BaAu$_2$Ga$_2$ in No. 139, neutral Ga-on-Au antisite defect, supercell size: 25 atoms by r2SCAN -> average outward breathing displacement of the defect's nearest neighbours -0.138 Å, maximum host-atom displacement 0.161 Å
W$_3$S$_4$TeSe in No. 44 by rev-vdW-DF2 -> volume 20 Å³/atom
Fr$_3$HBr$_2$ in No. 164 by PET-MAD-S 1.6 (machine-learned potential) -> volume 43 Å³/atom
SrSiV$_2$O$_8$ (10$\bar{1}$0) surface in No. 147, d$_{slab}$ = 9.2 Å by HSE06 -> conduction band minimum below the vacuum level 5.0 eV
MgPbS$_2$ (11$\bar{2}$0) surface in No. 166, d$_{slab}$ = 9.7 Å by r2SCAN -> calculated VBM–CBM gap 1.1 eV
Fe$_5$Rh in No. 164, neutral Rh vacancy, supercell size: 36 atoms by MS0 -> density of states N(E) averaged over approximately E$_F$ ± 0.4 eV 0.732 states/eV per atom, spin polarization P close to the Fermi level -5.50 %, maximum local spin moment 2.844 μ_B
Ru$_4$Pt in No. 194 by PET-OMAD-S (machine-learned potential) -> volume 14 Å³/atom
LaRhSn (10$\bar{1}$0) surface in No. 189, d$_{slab}$ = 12.8 Å by PBEsol -> specific surface energy 1.2 J m-2
MgPtAs in No. 216, neutral Mg vacancy, supercell size: 48 atoms by HSE06 -> density of states N(E) averaged over approximately E$_F$ ± 0.4 eV 0.350 states/eV per atom
HfZrCS in P-6m2 by r2SCAN+SOC -> density of states N(E) averaged over approximately E$_F$ ± 0.4 eV 0.210 states/eV per atom
Hf$_2$Ge in No. 140, Au at the Hf position, substituted fraction x = 1/16 by PET-OMat-S (machine-learned potential) -> ΔE$_{sub}$ 1.8 eV
Al$_2$NP in No. 8 by LDA (remark: doubtful: it includes the strain energy of another functional's geometry) -> E$_f$ -1.0 eV atom⁻¹
Mg2Si in P-62m, Al substituting for Si (site 2 of 2), 1 in 18 by HSE06 -> density of states N(E) averaged over approximately E$_F$ ± 0.4 eV 0.153 states/eV per atom
LaY2Ni2Au2 in P-1 by MACE-MPA-0 (machine-learned potential) -> G$_{Hill}$ 23.33 GPa, E$_{VRH}$ 63.25 GPa, highest Γ-point phonon frequency of the simulation cell 212.0 cm-1, energy relative to the composition-weighted average of La$_3$Ni$_2$Au$_2$ and Y$_3$Ni$_2$Au$_2$ in their C2/m forms 10.82 meV atom⁻¹, isotropic Poisson ratio (VRH) 0.356, aggregate compressional wave velocity V$_P$ 3.450 km s⁻¹
MgScNiCu in No. 216, Cd at the Sc position, substituted fraction x = 1/8 by r2SCAN -> a 6.252 Å, average bond length at the dopant site (8 nearest neighbors) 2.708 Å, atomic volume change ΔΩ/Ω$_0$ -0.334 %
InGaSeTe in No. 160, neutral Ga vacancy (next to 1 In and 3 Se), supercell size: 32 atoms by r2SCAN+D3(BJ) (remark: doubtful) -> cell spin magnetic moment 1.02 μ_B, maximum local spin moment 0.080 μ_B
Ta$_7$Mo in No. 47, neutral Ta-on-Mo antisite defect, supercell size: 32 atoms by HSE06 -> density of states N(E) averaged over approximately E$_F$ ± 0.4 eV 0.961 states/eV per atom
Ti$_2$TaNbC$_4$ in No. 139, Si at the C position (next to 2 Nb, 2 Ta and 2 Ti), substituted fraction x = 1/16 by r2SCAN -> a 4.473 Å, c-axis length 8.849 Å, average bond length at the dopant site (6 nearest neighbors) 2.368 Å, atomic volume change ΔΩ/Ω$_0$ 3.451 %
In3Te2 in R-3m, (11-20) surface, 8.6 Å film by HISS (remark: doubtful: it includes the strain energy of another functional's geometry) -> specific surface energy 0.3 J m-2
ordered Sr$_{4.5}$Ca$_{0.5}$Si$_3$ in No. 12, Ba at the Sr position (4-fold site), substituted fraction x = 1/18 by r2SCAN+SOC -> ΔE$_{sub}$ 0.3 eV
TiIrGe (11$\bar{2}$0) surface in No. 187, d$_{slab}$ = 10.6 Å by r2SCAN+SOC -> work function 4.6 eV
Pt7ZnSi2 in I4/mmm by optB88-vdW -> density of states N(E) averaged over approximately E$_F$ ± 0.4 eV 0.421 states/eV per atom
Pt$_5$PbSi in No. 123 by HSE06 -> density of states N(E) averaged over approximately E$_F$ ± 0.4 eV 0.139 states/eV per atom
Ag$_2$MnF$_6$ in No. 12, Hg at the Ag position, substituted fraction x = 1/6 by HSE06 (remark: doubtful) -> calculated largest spacing between adjacent energy levels near the Fermi level 2.376 eV
Zr2PtS6 in C2/m by r2SCAN+D3(BJ) -> volume 22 Å³/atom
IrRh$_3$Cu$_3$ (0001) surface in No. 176, d$_{slab}$ = 8.6 Å by vdW-DF3-opt2 -> work function 5.4 eV
Ba3AlN3 in P63/m by evGW@r2SCAN -> calculated largest spacing between adjacent energy levels near the Fermi level 0.542 eV, calculated HOMO-LUMO energy gap ΔE$_{HL}$ 0.542 eV
trirutile-type nickel tantalate, vanadium at the Ni position, substituted fraction x = 1/4 by HSE06 -> calculated largest spacing between adjacent energy levels near the Fermi level 2.431 eV, calculated HOMO-LUMO energy gap ΔE$_{HL}$ 1.294 eV, cell spin magnetic moment 9 μ_B, maximum local spin moment 2.542 μ_B
D019 Fe$_3$Ga, Na at the Ga position, substituted fraction x = 1/6 by HSE06 -> density of states N(E) averaged over approximately E$_F$ ± 0.4 eV 0.343 states/eV per atom, spin polarization P close to the Fermi level -34.14 %, cell spin magnetic moment 52.45 μ_B, maximum local spin moment 3.109 μ_B
Nb4InTe4Se4 in F-43m by r2SCAN -> E$_f$ -0.8 eV atom⁻¹
Ba$_2$ZnPAs in No. 11 by PBEsol -> K$_0$ 31 GPa
PdNb2Te6, Sn substituting for Nb in a sheet, 1 in 6 by PBEsol -> ΔE$_{sub}$ 2.3 eV